Computed values

DFT-PBEsol run on ordered CdS₀.₇₅Te₀.₂₅ (Cmmm, no. 65) finished: lowest optical phonon at the zone centre (negative if imaginary) = -42.99 cm⁻¹
GFN1-xTB (tight binding) run on ordered Ga₀.₄Al₀.₆As₀.₈Sb₀.₂ (Imm2, no. 44) (remark: without LO-TO splitting) finished: highest zone-center phonon = 366 cm-1
r2SCAN+D3(BJ) run on In₂S₂Te (R3m, no. 160) finished: density of states within about 0.2 eV of the Fermi level = 0.231 states/eV per atom
vdW-DF-cx run on GeSc₂HfO₆ (P-6m2, no. 187), on the lattice of CdSc2HfO6 finished: density of states within about 0.2 eV of the Fermi level = 0.102 states/eV per atom
r2SCANh run on PbN₃Cl (P2₁/m, no. 11) finished: onset of strong absorption (10 per μm) = 3.919 eV, reflectance at 589 nm = 16.39 %, refractive index at 589 nm = 2.360, extinction coefficient at 589 nm = 0.000, refractive index at 193 nm = 2.123, extinction coefficient at 193 nm = 1.746
DFT-PBEsol run on BaSrO4 (C2/m), at 4 GPa finished: volume = 14 Å³/atom
r2SCAN+D3(BJ) run on C₁₀H₁₀I₄N₂Zn (P2₁/c, no. 14) finished: volume = 16 Å³/atom
EAM (force field) run on WNi₃ (Pm-3n, no. 223) finished: longitudinal speed of sound in a polycrystal = 4.321 km/s, transverse speed of sound in a polycrystal = 1.532 km/s, elastic Debye temperature = 223.8 K
GLLB-SC run on CaSnO₃ (R-3, no. 148), +1.5% shear strain between [0001] and [1-100] (remark: doubtful) finished: hole mass (harmonic mean over directions) = 2.665 m_e
GFN1-xTB (tight binding) run on NbWSe₅ (P2₁/m, no. 11), +0.8% biaxial strain in the (100) plane finished: volume = 19 Å³/atom
MACE-MPA-0 (machine-learned potential) run on NbMnNiAl (F-43m, no. 216) finished: lowest optical phonon at the zone centre (negative if imaginary) = 158.6 cm⁻¹
DFT-PBEsol run on Cs2SeI6 (Fm-3m) finished: Poisson's ratio (Hill average) = 0.283, longitudinal speed of sound in a polycrystal = 2.038 km/s, transverse speed of sound in a polycrystal = 1.122 km/s, elastic Debye temperature = 108.2 K
DFT-r2SCAN run on InSO₃H (P-1, no. 2) finished: electron effective mass = 0.77 m_e
r2SCAN+D3(BJ) run on BrI (F-43m, no. 216) finished: density of states within about 0.2 eV of the Fermi level = 2.505 states/eV per atom, mean Fermi velocity = 2.179 10⁵ m/s, energy relative to the Cmcm structure = 746.1 meV/atom
N12 run on Nb₄Pd₃PtSi₈ (I-42m, no. 121) finished: density of states within about 0.4 eV of the Fermi level = 0.530 states/eV per atom
r2SCAN+rVV10 run on PbFe4As10O22 (P-1) (remark: not the ground state) finished: largest spin moment on one atom = 4.084 μB
AM05 run on TaMo₃S₇Se (P3m1, no. 156) finished: density of states within about 0.4 eV of the Fermi level = 0.189 states/eV per atom
DFT-r2SCAN run on Pd₃Sn (Fm-3m, no. 225), on the lattice of Ni3Sn finished: density of states within about 0.2 eV of the Fermi level = 0.303 states/eV per atom, mean Fermi velocity = 10.88 10⁵ m/s
DFT-HSE06 run on ZrFeSi (P4/nmm, no. 129) finished: density of states within about 0.2 eV of the Fermi level = 0.296 states/eV per atom, shear modulus (Hill average) = 98.67 GPa, Young's modulus (Hill average) = 243.0 GPa, elastic constant C11 = 303.5 GPa, elastic constant C12 = 101.7 GPa, elastic constant C13 = 78.67 GPa
DFT-PBEsol run on Mn₅Ge (R32, no. 155) (remark: not the ground state) finished: volume = 11 Å³/atom
DFT-PBEsol run on Ni₄Ag₃In₃ (P2/m, no. 10) finished: volume = 16 Å³/atom
SCAN+rVV10 run on ordered PbGe₀.₅Si₀.₅P₂ (I-4, no. 82) finished: volume = 23 Å³/atom
MACE-MPA-0 (machine-learned potential) run on Au₄Ni (I4/mmm, no. 139) finished: volume = 17 Å³/atom
DFT-PBEsol run on TiNiCo₂ (P4/mmm, no. 123) finished: elastic constant C12 = 173.5 GPa, elastic constant C13 = 172.7 GPa, elastic constant C33 = 289.1 GPa, elastic constant C44 = 152.4 GPa, largest spin moment on one atom = 0.874 μB, Poisson's ratio (Hill average) = 0.287